Computed values

Ta (space group P42/mnm), Mn migration by the interstitial mechanism
functional: r²SCAN
remark: not checked against measurements
solution energy at the highest saddle (against bulk Mn): 3.42 eV